Simulation summary

K2CuPdF6 (I4/mmm) | r²SCAN | shortest Cu–F distance: 1.92 angstrom | shortest Pd–F distance: 2.13 angstrom | shortest K–F distance: 2.88 angstrom
AgVP2S6 (P2/c) | HSE | computed smallest direct band-gap energy Eg,dir: 1.59 eV
Y2InGa2 (P4/mbm) | r²SCAN | G-modulus: 49.9 GPa | Young's modulus E: 122 GPa | Poisson's ratio σ: 0.23 | mass density: 6.27 g/cc | bulk modulus of elasticity: 74.5 GPa | universal elastic anisotropy (AU): 0.33
CsDyCdSe3 (Cmcm) | r²SCAN+rVV10 | m*_DOS (electrons): 0.84 m₀ | NC (300 K): 1.9e+19 cm^-3 | ΔE to next CB: 0.12 eV | hole mass: 0.77 m₀ | mh* (DOS): 1.2 m₀ | effective density of states in the valence band at room temperature: 3.1e+19 cm^-3